Computed values

Task: estimate the r2SCAN+rVV10 result for BaAuTe2 (space group I-42d).
Answer: field gradient Vzz (Ba) -0.28 ×10²¹ V/m², field gradient Vzz (Au) 14.1 ×10²¹ V/m² and field gradient's asymmetry (Au) 0.00

Q: What does r2SCAN give for La4IrSn (space group C2/c)?
A: The field gradient Vzz (Ir) is 27.3 ×10²¹ V/m², the field gradient's asymmetry (Ir) is 0.69, the quadrupole coupling size (Ir) is 539 MHz and the highest NQR line (Ir) is 290 MHz.

Q: What does r2SCAN give for Sc4MgCu2Au (space group R-3m)?
A: The field gradient Vzz (Au) is 8.48 ×10²¹ V/m², the field gradient's asymmetry (Au) is 0.00, the quadrupole coupling size (Au) is 112 MHz and the highest NQR line (Au) is 56.1 MHz.

Task: estimate the r2SCAN result for Pt9AuAl2 (space group P4/mmm).
Answer: field gradient Vzz (Au) 3.59 ×10²¹ V/m², field gradient's asymmetry (Au) 0.00, quadrupole coupling size (Au) 47.5 MHz and highest NQR line (Au) 23.8 MHz

Task: estimate the r2SCAN result for Mg3Pt3CuZn2 (space group P-62m).
Answer: field gradient Vzz (Pt) -20.1 ×10²¹ V/m² and field gradient's asymmetry (Pt) 0.40

Task: estimate the r2SCAN+rVV10 result for C18H20Au2N8 (space group P-1).
Answer: field gradient Vzz (Au) -91.3 ×10²¹ V/m², field gradient's asymmetry (Au) 0.07, quadrupole coupling size (Au) 1207 MHz and highest NQR line (Au) 604 MHz

Task: estimate the r2SCAN result for SrYIr4 (space group F-43m).
Answer: field gradient Vzz (Ir) -21.1 ×10²¹ V/m², field gradient's asymmetry (Ir) 0.00, quadrupole coupling size (Ir) 416 MHz and highest NQR line (Ir) 208 MHz

Q: What does r2SCAN give for SrIrCuAl5 (space group Imm2)?
A: The field gradient Vzz (Ir) is 6.14 ×10²¹ V/m² and the field gradient's asymmetry (Ir) is 0.39.

Task: estimate the r2SCAN+rVV10 result for Ba2AuSb2 (space group C2/m).
Answer: field gradient Vzz (Au) 39.0 ×10²¹ V/m², field gradient's asymmetry (Au) 0.27, quadrupole coupling size (Au) 516 MHz and highest NQR line (Au) 261 MHz

Q: What does r2SCAN give for CoNiPt2 (space group Cmmm)?
A: The field gradient Vzz (Pt) is 8.59 ×10²¹ V/m² and the field gradient's asymmetry (Pt) is 0.02.

Q: What does r2SCAN give for LaPtSi (space group I4_1md)?
A: The field gradient Vzz (Pt) is 45.6 ×10²¹ V/m² and the field gradient's asymmetry (Pt) is 0.05.

Q: What does r2SCAN give for Sc2HfPt3Ge3 (space group Amm2)?
A: The field gradient Vzz (Hf) is 3.27 ×10²¹ V/m² and the field gradient's asymmetry (Hf) is 0.62.

Q: What does r2SCAN give for LaNiAuGe2 (space group P4/nmm)?
A: The field gradient Vzz (Au) is -10.5 ×10²¹ V/m², the field gradient's asymmetry (Au) is 0.00, the quadrupole coupling size (Au) is 139 MHz and the highest NQR line (Au) is 69.6 MHz.

Task: estimate the r2SCAN result for Zr2Fe2Ir2GaAl (space group P-4m2).
Answer: field gradient Vzz (Ir) -1.94 ×10²¹ V/m², field gradient's asymmetry (Ir) 0.31, quadrupole coupling size (Ir) 38.2 MHz and highest NQR line (Ir) 19.4 MHz

Q: What does r2SCAN give for La3Ir2B2N3 (space group I4/mmm)?
A: The field gradient Vzz (Ir) is 53.2 ×10²¹ V/m², the field gradient's asymmetry (Ir) is 0.00, the quadrupole coupling size (Ir) is 1051 MHz, the highest NQR line (Ir) is 525 MHz and the field gradient Vzz (B) is -1.20 ×10²¹ V/m².

Q: What does r2SCAN give for KAuF4 (space group I4/mcm)?
A: The field gradient Vzz (Au) is -18.3 ×10²¹ V/m² and the field gradient's asymmetry (Au) is 0.09.

Task: estimate the r2SCAN result for CaTiIr2Al (space group I-4m2).
Answer: field gradient Vzz (Ir) -22.3 ×10²¹ V/m², field gradient's asymmetry (Ir) 0.71, quadrupole coupling size (Ir) 439 MHz and highest NQR line (Ir) 237 MHz

Q: What does r2SCAN give for V2RhIr (space group Cmmm)?
A: The field gradient Vzz (Ir) is 8.20 ×10²¹ V/m², the field gradient's asymmetry (Ir) is 0.90, the quadrupole coupling size (Ir) is 162 MHz and the highest NQR line (Ir) is 91.3 MHz.

Task: estimate the r2SCAN result for K2Hg(SeO3)2 (space group R-3m).
Answer: field gradient Vzz (Hg) -8.64 ×10²¹ V/m² and field gradient's asymmetry (Hg) 0.00

Task: estimate the r2SCAN result for CoRhIr (space group Imm2).
Answer: field gradient Vzz (Ir) -4.34 ×10²¹ V/m², field gradient's asymmetry (Ir) 0.81, quadrupole coupling size (Ir) 85.6 MHz and highest NQR line (Ir) 47.2 MHz

Task: estimate the r2SCAN result for Ti5MoIr6 (space group Immm).
Answer: field gradient Vzz (Mo) 1.75 ×10²¹ V/m², field gradient's asymmetry (Mo) 0.57, quadrupole coupling size (Mo) 0.928 MHz and highest NQR line (Mo) 0.264 MHz

Task: estimate the r2SCAN result for Ba8PtAu4 (space group R-3m).
Answer: field gradient Vzz (Pt) -2.59 ×10²¹ V/m² and field gradient's asymmetry (Pt) 0.00

Task: estimate the r2SCAN+U+rVV10 result for Tl2CrCl3F (space group Cmmm).
Answer: field gradient Vzz (F) 11.1 ×10²¹ V/m² and field gradient's asymmetry (F) 0.11

Q: What does r2SCAN give for SrPt2Au4 (space group I4/mmm)?
A: The field gradient Vzz (Au) is 23.2 ×10²¹ V/m², the field gradient's asymmetry (Au) is 0.87, the quadrupole coupling size (Au) is 307 MHz and the highest NQR line (Au) is 171 MHz.

Task: estimate the r2SCAN result for La2NiIr3 (space group R-3m).
Answer: field gradient Vzz (Ir) -28.1 ×10²¹ V/m², field gradient's asymmetry (Ir) 0.44, quadrupole coupling size (Ir) 554 MHz and highest NQR line (Ir) 286 MHz

Q: What does r2SCAN give for Rh4AuZn5 (space group P4/mmm)?
A: The field gradient Vzz (Au) is -14.5 ×10²¹ V/m², the field gradient's asymmetry (Au) is 0.00, the quadrupole coupling size (Au) is 192 MHz and the highest NQR line (Au) is 96.2 MHz.

Task: estimate the r2SCAN result for La8IrAg2 (space group C2/m).
Answer: field gradient Vzz (Ir) 9.70 ×10²¹ V/m², field gradient's asymmetry (Ir) 0.60, quadrupole coupling size (Ir) 191 MHz and highest NQR line (Ir) 101 MHz

Task: estimate the r2SCAN result for Sc6AuAs2Se3 (space group C2/m).
Answer: field gradient Vzz (Au) -23.0 ×10²¹ V/m², field gradient's asymmetry (Au) 0.34, quadrupole coupling size (Au) 305 MHz and highest NQR line (Au) 155 MHz

Q: What does r2SCAN give for MgRh2Pt8 (space group C2/m)?
A: The field gradient Vzz (Rh) is -0.41 ×10²¹ V/m² and the field gradient's asymmetry (Rh) is 0.48.

Q: What does r2SCAN give for MnNi2Pt (space group P4/mmm)?
A: The field gradient Vzz (Pt) is -1.68 ×10²¹ V/m² and the field gradient's asymmetry (Pt) is 0.00.

Task: estimate the r2SCAN result for HoPt3 (space group Pm-3m).
Answer: field gradient Vzz (Pt) -9.68 ×10²¹ V/m² and field gradient's asymmetry (Pt) 0.00

Task: estimate the r2SCAN result for Nb4AuInC2 (space group P-6m2).
Answer: field gradient Vzz (Au) -35.4 ×10²¹ V/m², field gradient's asymmetry (Au) 0.00, quadrupole coupling size (Au) 469 MHz and highest NQR line (Au) 234 MHz